{"compound": "FrRbSb3", "space_group": "Fmmm", "system": "neutral Sb monovacancy (V_Sb) (site 1 of 2), 30 atoms per supercell", "method": "DFT-HSE06", "calculated gap between filled and empty levels [eV]": 0.000}
{"compound": "Pb6Sn2Se7Te", "space_group": "Pm", "system": "Sb atom occupying a Se lattice site (Sb_Se) (site 4 of 7), 1/14 substitution", "method": "DFT-PBEsol", "calculated gap between filled and empty levels [eV]": 0.000}